At the HSE06 with independent particles level, CsCl2F (space group R3m) (wavelength: 193) shows an ε∞ (HSE06-IPA) of 3.04.
According to HSE06 with independent particles, VTcTe (space group F-43m) (wavelength: 589) has an ε∞ (HSE06-IPA) of 21.34.
According to HSE06 with independent particles, MnAl3Sb3Se (space group R3m) has an ε∞ (HSE06-IPA) of 8.32 and a linear absorption coefficient at a wavelength of 248 nm from HSE06 hybrid-functional bands of 133.78 per μm.